DFT results

SrRaNa$_{2}$As$_{2}$ in P4/nmm, tetragonal, (001) surface plane / DD-RSH-CAM, with the vacuum from r2SCAN+rVV10 / IP (DD-RSH-CAM) 1.94 eV / EA (DD-RSH-CAM) 0.79 eV
Sc$_{2}$CuKTe$_{4}$ in P2/m, monoclinic / r2SCAN+rVV10 / heat of formation -1.2 eV/atom
Be$_{3}$Na$_{2}$S$_{4}$ in P-4m2, tetragonal / HSE06 / calculated bandgap 3.6 eV
HO–Si(O)–O–Si–CH3 dimers at +0.5% strain / PBE / energy cost of strain and steric crowding 0.54 eV per dimer / ionization potential (IP) 3.87 eV
Pt$_{2}$IrTh$_{2}$Ba in Cmcm, orthorhombic / PBE / density 12.42 g/cc / crystal binding energy relative to isolated atoms 6.38 eV/atom / DOS(E$_{F}$) 0.71 per eV per atom
platinum digermanide in Pnnm, orthorhombic / r2SCAN+rVV10 / heat of formation -0.3 eV/atom
zeolitic GeO$_{2}$ (IZA code STF) under 8 bar at 395 K / PBE-D3(BJ) / energy ΔE above the quartz-type phase 14.9 kJ/mol per T
hafnium on fourteen monolayers of aluminum nitride on GaN at a strain of −2.1% with indium in atomic plane 2 of the channel / LDA (remark: planes in order from the GaN) / 2DEG density 43.3 10¹²/cm² / smallest out-of-plane buckling of a nitride atomic layer 0.57 Å / electron gas depth 3.39 Å / sub-band separation 1.12 eV